Simulation summary

[DFT (PBEsol)] hexagonal YTeF [No. 186], fixed YSeF cell (remark: doubtful: two programs disagree under PBEsol): birefringence Δn (ne − no) = 0.066
[DFT (PBEsol)] rhombohedral ordered Ga0.8Al0.2N [No. 160]: birefringence Δn (ne − no) = -0.006
[DFT (PBEsol)] rhombohedral Mg3Al2O6 [No. 160]: birefringence Δn (ne − no) = -0.022
[DFT (PBEsol)] cubic ordered ZnTe0.25Se0.75 [No. 215]: birefringence Δn (ne − no) = 0.000
[DFT (PBEsol)] cubic Fr2AgInCl6 [No. 225]: birefringence Δn (ne − no) = 0.000
[DFT (PBEsol)] Sr4H5F3 [P-43m]: birefringence Δn (ne − no) = 0.000
[DFT (r2SCAN)] trigonal Cs2PbF6 [No. 164], P = 3 GPa (remark: doubtful): birefringence Δn (ne − no) = -0.025
[DFT (r2SCAN)] hexagonal ordered Na0.5Li0.5O [No. 187] (remark: doubtful: two programs disagree under PBEsol): birefringence Δn (ne − no) = 0.267
[DFT (PBEsol)] rhombohedral Mg2BeCdS4 [No. 160]: birefringence Δn (ne − no) = -0.003
[DFT (r2SCAN)] rhombohedral ordered ZnIn0.5Ga1.5O4 [No. 166] (remark: doubtful: two programs disagree under PBEsol): birefringence Δn (ne − no) = 0.034
[DFT (r2SCAN)] trigonal TlSbTeO6 [No. 149] (remark: doubtful: two programs disagree under PBEsol): birefringence Δn (ne − no) = -0.081
[DFT (PBEsol)] LiNbO3-type MgTiO3: birefringence Δn (ne − no) = -0.110
[r2SCAN+D3(BJ)] tetragonal BaAcGaO4 [No. 107] (remark: doubtful): birefringence Δn (ne − no) = 0.028
[DFT (r2SCAN)] rhombohedral CaBiO3 [No. 146], P = 10 GPa (remark: doubtful): birefringence Δn (ne − no) = -0.015
[DFT (r2SCAN)] YAgO2 [P63/mmc], at 12 GPa (remark: doubtful: two programs disagree under PBEsol): birefringence Δn (ne − no) = -0.098
[DFT (r2SCAN)] rhombohedral ordered LiMg0.5Zn0.5H3 [No. 146], P = 12 GPa (remark: doubtful: two programs disagree under PBEsol): birefringence Δn (ne − no) = 0.027
[DFT (PBEsol)] tetragonal KBiTi2O6 [No. 99] (remark: doubtful: two programs disagree under PBEsol): birefringence Δn (ne − no) = -0.094
[HLE16] cubic LiTiRhPb [No. 216], P = 2.5 GPa: birefringence Δn (ne − no) = 0.000
[DFT (LDA)] cubic Ba2ZrPdO6 [No. 225]: birefringence Δn (ne − no) = 0.000
[DFT (PBEsol)] tetragonal LaLuV2O8 [No. 119]: birefringence Δn (ne − no) = 0.210
[DFT (PBEsol)] cubic Be4SeO3 [No. 215]: birefringence Δn (ne − no) = 0.000
[DFT (PBEsol)] YScO2S [P4mm]: birefringence Δn (ne − no) = -0.027
[DFT (PBEsol)] rhombohedral ordered Ge0.2Si0.8C [No. 160]: birefringence Δn (ne − no) = 0.010
[DFT (PBEsol)] TaNO [I41md], +0.75% biaxial strain in the (001) plane (remark: doubtful: two programs disagree under PBEsol): birefringence Δn (ne − no) = -0.126
[DFT (PBEsol)] CdHfN2 [R-3m] (remark: doubtful: two programs disagree under PBEsol): birefringence Δn (ne − no) = -0.227
[DFT (PBEsol)] trigonal Mg6TeS5 [No. 157]: birefringence Δn (ne − no) = 0.042
[DFT (r2SCAN)] tetragonal Li3SbS4 [No. 121] (remark: doubtful: two programs disagree under PBEsol): birefringence Δn (ne − no) = 0.067
[DFT (r2SCAN)] Cs2RbRhF6 [R-3]: birefringence Δn (ne − no) = 0.000
[DFT (PBEsol)] tetragonal Ca3In2O6 [No. 139], P = 6 GPa (remark: doubtful: two programs disagree under PBEsol): birefringence Δn (ne − no) = -0.048
[DFT (PBEsol)] tetragonal NaBaSeF [No. 129] (remark: doubtful): birefringence Δn (ne − no) = -0.110
[DFT (PBEsol)] Al3InN4 [P-43m]: birefringence Δn (ne − no) = 0.000
[DFT (PBEsol)] cubic BeCd3Te4 [No. 215]: birefringence Δn (ne − no) = 0.000